Computed values

* surface step RuO(CH3)F3* + H* → RuOF3* + CH4* on the (0001) face of ruthenium: harmonic transition-state theory on RPBE//rev-vdW-DF2 (remark: a much lower path may exist; the saddle is mainly another motion than the bond's breaking) log10 of the forward rate constant in s⁻¹ at 200 °C, per site at unit coverages 0.2, log10 of the forward rate constant in s⁻¹ at 300 °C, per site at unit coverages 2.5, log10 of the forward rate constant in s⁻¹ at 400 °C, per site at unit coverages 4.1, log10 of the reverse rate constant in s⁻¹ at 300 °C, per site at unit coverages -5.2
* HfO2 in non-crystalline form, reaction Hf-O + H2 → Hf-H + H-O of one molecule with one Hf-O bond, at one 2 Å bond picked as typical, with the attacked Hf bonded to 5 O, and the leaving O to 4 Hf at angles of 102°, 108° and 123° to the bond, in the product: r2SCAN+rVV10 (remark: a learned potential made the glass; other bonds change too; the attacked bond doesn't fully break) atoms-in-molecules (AIM) charge on the Hf undergoing attack 2.54 e, Bader charge of the leaving oxygen -1.33 e, partial charge (Bader) on the attacking H of the molecule -0.55 e, AIM charge on the hydrogen atom being transferred 0.62 e
* am-InGaZnO4, O atom (neighbours Ga at 1.90 Å (which has 4 O), Zn at 2.05 Å (4 O), In at 2.16 Å (5 O), In at 2.30 Å (6 O)), defect-free quenched configuration #3: LAK ΔSCF on r2SCAN geometries (remark: not checked against measurements; a learned potential made the glass) ΔBE(O 1s) relative to the O mean in the defect-free film 0.29 eV
* gamma-InSe [R3m], interstitial Na: HSE06 + a hydrogenic model with r2SCAN's band mass (remark: a lower state may be missing; this method missed its lab check) (+1/0) donor level above the valence band 1.14 eV, (+1/0) donor level below the conduction band 0.02 eV
* BH3* → BH2* + H* on Rh(111) precovered with 23.8 B/nm², slab area 1.01 × 10⁻¹⁴ cm² per cell: r2SCAN+rVV10//rev-vdW-DF2 (remark: the same calculation in rev-vdW-DF2 missed its lab check on clean surfaces' barriers; the layer has a lower arrangement that the search missed; the surface itself rearranges; counts from the reactant's rearranged layer; the top may be too high, as its layer is in a higher form than the reactant's; the slab's lower magnetic state isn't used) TS energy vs. gas-phase reactant -2.06 eV, transition-state destabilisation relative to the clean surface, both energies referenced to the gas (positive = less stable) 0.88 eV
* 4H-SiC, point defect S_C, 4H structure, h site of the C sublattice, defect charge +2, 1 × 10^20 defects per cm³, scattering by free carriers omitted, mean over directions: r2SCAN + T-matrix and Boltzmann transport (remark: this method missed its lab check on dopants that give free carriers; the defect's scattering is probably a little low) lattice thermal conductivity (T = 300 K, boundary mean free path Λ_b = 20 nm) 26.1 W/m-K, lattice thermal conductivity (T = 300 K, boundary mean free path Λ_b = 100 nm) 60.7 W/m-K, lattice thermal conductivity (T = 300 K, boundary mean free path Λ_b = 1000 nm) 135 W/m-K
* non-crystalline In–Ga–Zn oxide with [In]:[Ga]:[Zn] = 1:1:2, In atom (bonded to 6 O; 3.53 Å from the defect) at an O vacancy holding one H (charge +1; as H on metal; the missing O was bonded to 2 Ga and 1 Zn; nearest metals Ga at 1.7 Å, Ga at 1.9 Å, Zn at 2.0 Å, In at 3.2 Å and Zn at 3.4 Å): r²SCAN (remark: such values missed their lab check, which had only other elements; a learned potential made the glass) ¹¹⁵In NQCC (C_Q) 176 MHz, electric-field-gradient (EFG) asymmetry η 0.08
* gadolinium-doped tetragonal ZrO2 (space group P42/nmc) with Gd on 12.5% of its cation sites and compensating vacancies on 3.12% of its O sites, Zr28Gd4O62 SQS supercell, one configuration, matched to the polar phase's (111) plane at -2% biaxial strain, own lowest-energy orientation: r²SCAN (remark: the same calculation in r2SCAN+rVV10 missed its lab check; the tetragonal cell is distorted, and is tetragonal only on average) mean strain-clamped static permittivity, electronic plus ionic 35.7, out-of-plane static permittivity at fixed strain, fourfold axis about 55° from the film normal 42.5, minimum principal value of the static relative permittivity tensor at fixed strain 26.6, second-largest principal static permittivity at constant strain 34.6, largest principal low-frequency dielectric constant, clamped (fixed strain) 45.7